compound, case, functional, remark, result
reaction Co(tmeda)Cl2* → Co(CH3N(CH3)CH2CHN(CH3)CH3)Cl2* + H* on Co/Si-terminated CoSi2(110), tmeda: tetramethylethylenediamine, harmonic transition-state theory on r²SCAN+rVV10//rev-vdW-DF2, the same calculation in rev-vdW-DF2 missed its lab check on barriers; a much lower path may exist; further bonds break past the saddle, "log10 of the forward rate constant in s⁻¹ (200 °C) 4.4; log10 of the forward rate constant in s⁻¹ (300 °C) 6.2; log10 of the forward rate constant in s⁻¹ (400 °C) 7.5; log10 of the backward rate constant in s⁻¹ (300 °C, per site at unit coverages) 4.6; log10 of the reaction probability per collision from the gas (300 °C) 0.0"
the reaction Hf(NH2)I3* → Hf(NH2)I2* + I* on Hf/N-terminated HfN(100), -, harmonic transition-state theory on RPBE//rev-vdW-DF2, -, "log10 of the forward rate constant in s⁻¹ (200 °C) 6.9; log10 of the forward rate constant in s⁻¹ (300 °C) 7.9; log10 of the forward rate constant in s⁻¹ (400 °C) 8.6; log10 of the backward rate constant in s⁻¹ (300 °C, per site at unit coverages) 9.7"
CH3CHCH–H bond-breaking step CH3CHCH2* → CH3CHCH* + H* on Al-terminated D023-ZrAl3(110), -, harmonic transition-state theory on r²SCAN+rVV10//rev-vdW-DF2, the same calculation in rev-vdW-DF2 missed its lab check on barriers, "log10 of the forward rate constant in s⁻¹ (200 °C) 1.3; log10 of the forward rate constant in s⁻¹ (300 °C) 3.4; log10 of the forward rate constant in s⁻¹ (400 °C) 4.8; log10 of the backward rate constant in s⁻¹ (300 °C, per site at unit coverages) 2.0; log10 of the reaction probability per collision from the gas (300 °C) -5.9"
the reaction Ru(C2H5)Cp(CO)2* + O* → Ru(C2H5)(CO)2* + cyclo[CH(O)CHCHCHCH]* on Ru(0001) precovered with 7.5 O per nm², 1.59 nm² cell, harmonic transition-state theory on r²SCAN+rVV10//rev-vdW-DF2, "the same calculation in rev-vdW-DF2 missed its lab check on clean surfaces' barriers; an adsorbed state may be short-lived; the barrier may be far too high, as the path may not begin at the reactant's lowest pose; the barrier may be too low, as DFT didn't follow the whole path; DFT didn't follow the whole path; may be too fast, as any rise to the separated fragments isn't counted", "log10 of the forward rate constant in s⁻¹ (200 °C, per site at unit coverages) -18.0; log10 of the forward rate constant in s⁻¹ (300 °C, per site at unit coverages) -12.4; log10 of the forward rate constant in s⁻¹ (400 °C, per site at unit coverages) -8.4"
elementary step MoOF4* → MoOF3* + F* on F-covered Mo(110) with 10.7 preadsorbed F atoms per nm², surface cell area 1.12 nm², harmonic transition-state theory on r²SCAN+rVV10//rev-vdW-DF2, "the same calculation in rev-vdW-DF2 missed its lab check on clean surfaces' barriers; the layer rearranges into a higher form than its reference, and a lower one may exist; an adsorbed state may be short-lived; the layer has a lower arrangement that the search missed; may be too fast, as any rise to the separated fragments isn't counted", log10 of the forward rate constant in s⁻¹ (200 °C) 11.7; log10 of the forward rate constant in s⁻¹ (300 °C) 11.9; log10 of the forward rate constant in s⁻¹ (400 °C) 12.1
CHCCHCHCO* → CHCHCCH* + CO* on Ir(100), -, harmonic transition-state theory on RPBE//rev-vdW-DF2, -, "log10 of the forward rate constant in s⁻¹ (200 °C) 9.9; log10 of the forward rate constant in s⁻¹ (300 °C) 10.5; log10 of the forward rate constant in s⁻¹ (400 °C) 10.9; log10 of the backward rate constant in s⁻¹ (300 °C, per site at unit coverages) 0.7"
H loss from SiHCl3* to give SiCl3* and H* on the Si-terminated (112) facet of tetragonal-phase MoSi2 already carrying 14.5 F adatoms per nm², surface cell area 1.24 nm², harmonic transition-state theory on optB88-vdW//rev-vdW-DF2, "the same calculation in rev-vdW-DF2 missed its lab check on clean surfaces' barriers; the surface itself rearranges; the layer has a lower arrangement that the search missed; the layer rearranges into a higher form than its reference, and a lower one may exist; may include a further rebuilding of the surface; may be too fast, as any rise to the separated fragments isn't counted", log10 of the forward rate constant in s⁻¹ (200 °C) -4.9; log10 of the forward rate constant in s⁻¹ (300 °C) -1.9; log10 of the forward rate constant in s⁻¹ (400 °C) 0.2
the reaction CNH2* → NH2* + C* on Pt(111), -, harmonic transition-state theory on RPBE//rev-vdW-DF2, -, "log10 of the forward rate constant in s⁻¹ (200 °C) -10.8; log10 of the forward rate constant in s⁻¹ (300 °C) -6.7; log10 of the forward rate constant in s⁻¹ (400 °C) -3.9; log10 of the backward rate constant in s⁻¹ (300 °C, per site at unit coverages) 3.8"
decomposition of SiF2CH3* into SiFCH3* and F* over Si/Ti-terminated TiSi2(131) in the C54 phase (lattice constants ordered a < b < c), -, harmonic transition-state theory on optB88-vdW//rev-vdW-DF2, the same calculation in rev-vdW-DF2 missed its lab check on barriers; a reactant or product has no intact minimum; further bonds break past the saddle, log10 of the forward rate constant in s⁻¹ (200 °C) 12.5; log10 of the forward rate constant in s⁻¹ (300 °C) 12.5; log10 of the forward rate constant in s⁻¹ (400 °C) 12.5
reaction Co(CH3CH(CH2)CH3)(tmeda)Cl* → Co(CH3C(CH2)CH3)(tmeda)Cl* + H* on Al/Co-terminated CoAl(110), tmeda: tetramethylethylenediamine, harmonic transition-state theory on RPBE//rev-vdW-DF2, "a bond is so stretched that an adsorbate may be little more than its pieces; may include the slab's own magnetism; the barrier may be far too high, as the path may not begin at the reactant's lowest pose", "log10 of the forward rate constant in s⁻¹ (200 °C) 4.3; log10 of the forward rate constant in s⁻¹ (300 °C) 5.9; log10 of the forward rate constant in s⁻¹ (400 °C) 7.0; log10 of the backward rate constant in s⁻¹ (300 °C, per site at unit coverages) 8.8"
the reaction H2* + Cl* → HCl* + H* on Al-terminated γ-TiAl(110) precovered with 11.0 Cl per nm², 1.37 nm² cell, harmonic transition-state theory on RPBE//rev-vdW-DF2, "the surface itself rearranges; the layer rearranges into a lower form than its reference; the layer has a lower arrangement that the search missed; the barrier may be too high, as the path starts above the reactants' lowest state; may include a further rebuilding of the surface; the layer is metastable", "log10 of the forward rate constant in s⁻¹ (200 °C, per site at unit coverages) -25.7; log10 of the forward rate constant in s⁻¹ (300 °C, per site at unit coverages) -19.5; log10 of the forward rate constant in s⁻¹ (400 °C, per site at unit coverages) -15.2"
reaction NiCl2* + Si* → NiCl* + SiCl* on Si-terminated NiSi2(111) precovered with 15.6 Si per nm², surface cell area 1.15 nm², harmonic transition-state theory on optB88-vdW//rev-vdW-DF2, "the same calculation in rev-vdW-DF2 missed its lab check on clean surfaces' barriers; an adsorbed state may be short-lived; it may split as it lands; the surface itself rearranges; a lower path, on which other bonds change too, may exist; the path may rise further; only an estimate, as no saddle converged", "log10 of the forward rate constant in s⁻¹ (200 °C, per site at unit coverages) 5.8; log10 of the forward rate constant in s⁻¹ (300 °C, per site at unit coverages) 7.0; log10 of the forward rate constant in s⁻¹ (400 °C, per site at unit coverages) 7.8"
reaction ScCp2Cl* + Si* → ScCp2* + SiCl* on Sc/Si-terminated ScSi(010) (axes c < a < b), -, harmonic transition-state theory on rev-vdW-DF2, "this method missed its lab check on barriers; no saddle, and the path may rise further", "log10 of the forward rate constant in s⁻¹ (200 °C, per site at unit coverages) -13.5; log10 of the forward rate constant in s⁻¹ (300 °C, per site at unit coverages) -8.9; log10 of the forward rate constant in s⁻¹ (400 °C, per site at unit coverages) -5.7"
H loss from SiH3Cl* to give SiH2Cl* and H* on the Si-terminated (112) facet of tetragonal-phase WSi2 already carrying 16.9 F adatoms per nm², surface cell area 1.24 nm², harmonic transition-state theory on optB88-vdW//rev-vdW-DF2, "the same calculation in rev-vdW-DF2 missed its lab check on clean surfaces' barriers; the surface itself rearranges; the layer has a lower arrangement that the search missed; the barrier may be too high, as the path starts above the reactants' lowest state; the layer rearranges into a higher form than its reference, and a lower one may exist; may include a further rebuilding of the surface", log10 of the forward rate constant in s⁻¹ (200 °C) -14.1; log10 of the forward rate constant in s⁻¹ (300 °C) -9.7; log10 of the forward rate constant in s⁻¹ (400 °C) -6.6
the reaction cyclo[CCHCHCHCH]* → CHCHCHCCH* on Al-terminated NiAl(100), -, harmonic transition-state theory on r²SCAN+rVV10//rev-vdW-DF2, the same calculation in rev-vdW-DF2 missed its lab check on barriers, log10 of the forward rate constant in s⁻¹ (200 °C) -3.3; log10 of the forward rate constant in s⁻¹ (300 °C) -0.4; log10 of the forward rate constant in s⁻¹ (400 °C) 1.6; log10 of the backward rate constant in s⁻¹ (300 °C) -1.7
decomposition of surface-bound CH3 to surface-bound CH2 and hydrogen adatom on Rh(100), -, harmonic transition-state theory on rev-vdW-DF2, this method missed its lab check on barriers, "log10 of the forward rate constant in s⁻¹ (200 °C) 10.2; log10 of the forward rate constant in s⁻¹ (300 °C) 10.7; log10 of the forward rate constant in s⁻¹ (400 °C) 11.0; log10 of the backward rate constant in s⁻¹ (300 °C, per site at unit coverages) 7.5"
RuCl4* dissociation to RuCl3* + Cl* on the (100) face of Al-terminated RuAl carrying 4.7 C2H5 per nm², surface cell area 1.07 nm², harmonic transition-state theory on rev-vdW-DF2, "this method missed its lab check on clean surfaces' barriers; the layer rearranges into a higher form than its reference, and a lower one may exist; the barrier may be too high, as the path starts above the reactants' lowest state; may be too fast, as any rise to the separated fragments isn't counted", log10 of the forward rate constant in s⁻¹ (200 °C) 7.7; log10 of the forward rate constant in s⁻¹ (300 °C) 8.8; log10 of the forward rate constant in s⁻¹ (400 °C) 9.5
step cyclo[C(CH3)(SiI2)CHCHCHCH]* → cyclo[C(CH3)(SiI)CHCHCHCH]* + I* on silicon-terminated HfSi(210) (axes b < c < a), -, harmonic transition-state theory on optB88-vdW//rev-vdW-DF2, the same calculation in rev-vdW-DF2 missed its lab check on barriers, "log10 of the forward rate constant in s⁻¹ (200 °C) 13.0; log10 of the forward rate constant in s⁻¹ (300 °C) 13.1; log10 of the forward rate constant in s⁻¹ (400 °C) 13.1; log10 of the backward rate constant in s⁻¹ (300 °C, per site at unit coverages) 9.9"
decomposition of surface-bound CH2CHCH2O to surface-bound CH2CHCHO and hydrogen adatom on Ni(111), -, harmonic transition-state theory on optB88-vdW//rev-vdW-DF2, the same calculation in rev-vdW-DF2 missed its lab check on barriers, "log10 of the forward rate constant in s⁻¹ (200 °C) 8.8; log10 of the forward rate constant in s⁻¹ (300 °C) 9.6; log10 of the forward rate constant in s⁻¹ (400 °C) 10.1; log10 of the backward rate constant in s⁻¹ (300 °C, per site at unit coverages) 4.9"
the reaction Rh(CH2CHCH2)(CO)2* → Rh(CO)2* + CH2CHCH2* on Al/Rh-terminated RhAl(110) precovered with 2.0 CH2CHCH2 per nm², 1.01 nm² cell, harmonic transition-state theory on optB88-vdW//rev-vdW-DF2, "the same calculation in rev-vdW-DF2 missed its lab check on clean surfaces' barriers; the saddle has no imaginary mode on a rigid slab; the saddle is mainly another motion than the bond's breaking; may be too fast, as any rise to the separated fragments isn't counted", "log10 of the forward rate constant in s⁻¹ (200 °C) 6.2; log10 of the forward rate constant in s⁻¹ (300 °C) 7.4; log10 of the forward rate constant in s⁻¹ (400 °C) 8.3; log10 of the reaction probability per collision from the gas (300 °C, if the layer doesn't block it) 0.0"
the reaction H2* + I* → HI* + H* on Al-terminated Al3Ta(110) precovered with 6.5 I per nm², 1.4 nm² cell, harmonic transition-state theory on rev-vdW-DF2, "this method missed its lab check on clean surfaces' barriers; the layer rearranges into a higher form than its reference, and a lower one may exist; an adsorbed state may be short-lived; the layer has a lower arrangement that the search missed; only an estimate, as no saddle converged", "log10 of the forward rate constant in s⁻¹ (200 °C, per site at unit coverages) -1.5; log10 of the forward rate constant in s⁻¹ (300 °C, per site at unit coverages) 0.5; log10 of the forward rate constant in s⁻¹ (400 °C, per site at unit coverages) 1.8"
bond scission in Mo(NH)(PF3)4* to give Mo(NH)(PF3)3* and PF3* on a β-Mo2N(001) slab terminated by Mo and N atoms, -, harmonic transition-state theory on optB88-vdW//rev-vdW-DF2, the same calculation in rev-vdW-DF2 missed its lab check on barriers; a bond is so stretched that an adsorbate may be little more than its pieces; further bonds break past the saddle, log10 of the forward rate constant in s⁻¹ (200 °C) 12.7; log10 of the forward rate constant in s⁻¹ (300 °C) 12.7; log10 of the forward rate constant in s⁻¹ (400 °C) 12.7
Co(acac)3* + O* → Co(acac)2* + CH3C(O)2CHC(CH3)O* on Co(0001), acac: acetylacetonate, harmonic transition-state theory on r²SCAN+rVV10//rev-vdW-DF2, "the same calculation in rev-vdW-DF2 missed its lab check on barriers; its magnetic state may differ from rev-vdW-DF2's; the barrier may be far too high, as the path may not begin at the reactant's lowest pose; DFT didn't follow the whole path", "log10 of the forward rate constant in s⁻¹ (200 °C, per site at unit coverages) -6.7; log10 of the forward rate constant in s⁻¹ (300 °C, per site at unit coverages) -3.2; log10 of the forward rate constant in s⁻¹ (400 °C, per site at unit coverages) -0.7; log10 of the backward rate constant in s⁻¹ (300 °C, per site at unit coverages) -0.2"
the reaction N(CH3)2* → CH3NCH2* + H* on Si-terminated Mo3Si(110) precovered with 11.8 Si per nm², 1.35 nm² cell, harmonic transition-state theory on optB88-vdW//rev-vdW-DF2, "the same calculation in rev-vdW-DF2 missed its lab check on clean surfaces' barriers; the surface itself rearranges; the barrier may be too low, as DFT didn't follow the whole path", "log10 of the forward rate constant in s⁻¹ (200 °C) -2.1; log10 of the forward rate constant in s⁻¹ (300 °C) 0.4; log10 of the forward rate constant in s⁻¹ (400 °C) 2.2; log10 of the backward rate constant in s⁻¹ (300 °C, per site at unit coverages) 1.8"
reaction cyclo[C(CHCH2)CHCHCHCH]* → cyclo[C(CHCH)CHCHCHCH]* + H* on Al-terminated Ni2Al3(10-11), -, harmonic transition-state theory on r²SCAN+rVV10//rev-vdW-DF2, the same calculation in rev-vdW-DF2 missed its lab check on barriers, "log10 of the forward rate constant in s⁻¹ (200 °C) -4.6; log10 of the forward rate constant in s⁻¹ (300 °C) -1.4; log10 of the forward rate constant in s⁻¹ (400 °C) 0.8; log10 of the backward rate constant in s⁻¹ (300 °C, per site at unit coverages) -0.3"
reaction AlH(dmap)* → AlH* + dmap* on Al/Cu-terminated η2-CuAl(001) (axes b < c < a), dmap: 1-dimethylamino-2-propoxide, harmonic transition-state theory on r²SCAN+rVV10//rev-vdW-DF2, the same calculation in rev-vdW-DF2 missed its lab check on barriers, "log10 of the forward rate constant in s⁻¹ (200 °C) -2.7; log10 of the forward rate constant in s⁻¹ (300 °C) 0.1; log10 of the forward rate constant in s⁻¹ (400 °C) 2.0; log10 of the backward rate constant in s⁻¹ (300 °C, per site at unit coverages) 5.2"
reaction SiH3N(CH3)2* → N(CH3)2* + SiH3* on Si-terminated MnP-type RhSi(011) (axes b < a < c) precovered with 10.1 F per nm², surface cell area 1.58 nm², harmonic transition-state theory on optB88-vdW//rev-vdW-DF2, "the same calculation in rev-vdW-DF2 missed its lab check on clean surfaces' barriers; the surface itself rearranges; the layer rearranges into a lower form than its reference; it may split as it lands; the layer has a lower arrangement that the search missed; the barrier may be far too high, as the path may not begin at the reactant's lowest pose; counts from the reactant's rearranged layer; the top may be too high, as its layer is in a higher form than the reactant's; may include a further rebuilding of the surface; only an estimate, as no saddle converged; may be too fast, as any rise to the separated fragments isn't counted; further bonds break past the saddle", log10 of the forward rate constant in s⁻¹ (200 °C) 8.6; log10 of the forward rate constant in s⁻¹ (300 °C) 9.1; log10 of the forward rate constant in s⁻¹ (400 °C) 9.5
NH* + O* → OH* + N* step on the Si/Ti-terminated (0001) facet of Ti5Si3, -, harmonic transition-state theory on rev-vdW-DF2, this method missed its lab check on barriers; the program warned about an electronic state; an adsorbed atom has sunk below the surface; a much lower path may exist, "log10 of the forward rate constant in s⁻¹ (200 °C, per site at unit coverages) -22.4; log10 of the forward rate constant in s⁻¹ (300 °C, per site at unit coverages) -16.3; log10 of the forward rate constant in s⁻¹ (400 °C, per site at unit coverages) -12.0; log10 of the backward rate constant in s⁻¹ (300 °C, per site at unit coverages) -18.9"